Computed values

Calculations on the (110) surface of TiCu2Al [Fm-3m] (8.4 Å film) with HSE yield a theoretical band gap of 0.0 eV.